Simulation summary

| crystal | space group | theory | result |
|---|---|---|---|
| Ca-Ti-Rh compound CaTi₂Rh₂ | No. 139 | r2SCAN | nearest neighbours (Ti–Rh) 2.52 Å; nearest neighbours (Ca–Rh) 3.26 Å |
| yttrium gold sulfide Y₂AuS | No. 63 | r2SCAN | nearest neighbours (Y–S) 2.74 Å; nearest neighbours (Y–Au) 2.90 Å |
| Ba-Mg-Au-In compound Ba₂MgAu₃In₄ | No. 115 | r2SCAN | nearest neighbours (Au–In) 2.79 Å; nearest neighbours (Mg–In) 2.86 Å; nearest neighbours (Ba–Au) 3.63 Å |
| Y-Mg-Pd compound YMg₂Pd₅ | No. 139 | r2SCAN | nearest neighbours (Mg–Pd) 2.69 Å; nearest neighbours (Pd–Pd) 2.92 Å; nearest neighbours (Y–Pd) 2.92 Å |
| Sr-Ag-Ga compound SrAg₆Ga₂ | No. 123 | r2SCAN | nearest neighbours (Ga–Ga) 2.58 Å; nearest neighbours (Ag–Ga) 2.63 Å; nearest neighbours (Ag–Ag) 2.86 Å; nearest neighbours (Sr–Ga) 3.40 Å |
| Pd-Bi compound Pd₃Bi₂ | No. 72 | r2SCAN | nearest neighbours (Pd–Pd) 2.72 Å; nearest neighbours (Pd–Bi) 2.74 Å |
| Ca-Pd-Cu compound Ca₃Pd₃Cu | No. 63 | r2SCAN | nearest neighbours (Pd–Cu) 2.54 Å; nearest neighbours (Pd–Pd) 2.71 Å; nearest neighbours (Ca–Pd) 2.94 Å |
| manganese platinum oxide Mn₃PtO₈ | No. 166 | r2SCAN+U+rVV10 | nearest neighbours (Mn–O) 1.91 Å; nearest neighbours (Pt–O) 2.00 Å |
| hafnium zinc antimonide Hf₂ZnSb₃ | No. 115 | r2SCAN | nearest neighbours (Zn–Sb) 2.78 Å; nearest neighbours (Hf–Sb) 2.94 Å |
| cadmium thorium fluoride CdThF₆ | No. 225 | r2SCAN | nearest neighbours (Cd–F) 2.22 Å; nearest neighbours (Th–F) 2.23 Å |
| Nb-V-Rh compound Nb₂VRh₅ | No. 55 | r2SCAN | nearest neighbours (V–Rh) 2.63 Å; nearest neighbours (Nb–Rh) 2.70 Å |
| Cs2NpV3F12 | C2/m | r2SCAN+U | nearest neighbours (V–F) 2.00 Å; nearest neighbours (Np–F) 2.32 Å; nearest neighbours (Cs–F) 3.08 Å |
| C₈H₁₇B₁₀NO | No. 4 | r2SCAN+rVV10 | nearest neighbours (H–O) 1.00 Å; nearest neighbours (C–H) 1.08 Å; nearest neighbours (H–B) 1.18 Å; nearest neighbours (C–N) 1.33 Å; nearest neighbours (C–C) 1.39 Å |
| cesium tantalum arsenide Cs₇TaAs₄ | No. 31 | r2SCAN+rVV10 | nearest neighbours (Ta–As) 2.48 Å; nearest neighbours (Cs–As) 3.42 Å; nearest neighbours (Cs–Cs) 3.61 Å |
| scandium iridium oxide Sc₃IrO | No. 167 | r2SCAN | nearest neighbours (Sc–O) 2.21 Å; nearest neighbours (Sc–Ir) 2.58 Å |
| KAs₂Se₄ | No. 2 | r2SCAN+rVV10 | nearest neighbours (As–Se) 2.38 Å; nearest neighbours (Se–Se) 2.42 Å; nearest neighbours (K–Se) 3.28 Å |